First-principles data

Within r2SCAN+rVV10, a lone Cr ad-atom on Al(111) is found to have a d_min(adatom–Al) at the lowest-energy adsorption site of 2.64 Å, an adatom height at the lowest-energy site, relative to the outermost atom of the clean surface of 2.03 Å, a magnitude of the Hirshfeld atomic spin population N↑ − N↓ of the adatom at the minimum-energy site of 4.60 Bohr magnetons and an energy of the hcp hollow relative to the fcc hollow of -0.019 eV.